the gas-phase dissociative ionization e⁻ + ZrF2(NH2) → ZrF(NH2)⁺ + F + 2 e⁻ by r²SCAN-D4//ωB97X-D3(BJ) (remark: not checked against measurements) => thermochemical threshold at 0 K 13.47 eV
gas-phase ion-pair dissociation e⁻ + AsClBr2 → AsClBr⁺ + Br⁻ + e⁻ by CCSD(T)//ωB97X-D3(BJ) (remark: not checked against measurements) => thermochemical threshold at 0 K 7.73 eV
the gas-phase dissociative electron attachment e⁻ + MoCp(NH2)2 → Mo(NH2)2⁻ + Cp by PBE0-D3(BJ)//ωB97X-D3(BJ) (remark: not checked against measurements; a ground state's spin is unsure) => thermochemical threshold at 0 K 3.04 eV
the gas-phase dissociative ionization e⁻ + FeCl(CO)3 → Fe(CO)3⁺ + Cl + 2 e⁻ by PBE0-D3(BJ)//ωB97X-D3(BJ) (remark: not checked against measurements; a ground state's spin is unsure) => thermochemical threshold at 0 K 10.51 eV